Calculated properties

PET-OMat-S+D3(BJ) (machine-learned potential) gives AlCl6Y (C2, #5) a volume of 26.0 Å³ per atom.